PBE predicts that rhombohedral LaGaSc2O6 (R3, No. 146) (in the LaGaAl2O6 lattice) has an elastic constant C33 of 315.7 GPa, an elastic constant C44 of 84.57 GPa, a Poisson's ratio (Hill average) of 0.356, a longitudinal speed of sound in a polycrystal of 7.855 km/s, a transverse speed of sound in a polycrystal of 3.718 km/s and an elastic Debye temperature of 564.7 K.
PBE gives RbKCa2F6 (Fm-3m) a mean electron effective mass of 0.54 m_e.
r2SCAN gives In2O3 (P3121) (+1% biaxial strain in the (11-20) plane) a computed smallest direct gap of 0.894 eV. In experiments on unstrained In2O3 (cubic, Ia-3), the band gap is 2.8 eV (direct).
PBEsol predicts that H2TaNbSe6 (Fm-3m) (at 4 GPa) has a volume of 23.1 Å³/atom.
PET-OMat-S (machine-learned potential) predicts that tetragonal Ti2Ta2Al5Ni (P4mm, No. 99) has an elastic constant C44 of 112.3 GPa, a Poisson's ratio (Hill average) of 0.273, a longitudinal speed of sound in a polycrystal of 5.745 km/s, a transverse speed of sound in a polycrystal of 3.211 km/s and an elastic Debye temperature of 425.9 K.
GW (G0W0@PBE) gives orthorhombic InGa2P2As (Imm2, No. 44) (+2.4% uniaxial deformation along [100]) a computed band gap of 1.47 eV.
LDA gives InGaPSb (P3m1) (remark: without LO-TO splitting) a highest zone-center phonon frequency of 338 cm-1.
PBE gives B2 RhAl (Pm-3m, No. 221) (at a pressure of 5 GPa) a density of states within about 0.2 eV of the Fermi level of 0.268 states/eV per atom and a mean Fermi velocity of 5.709 10⁵ m/s.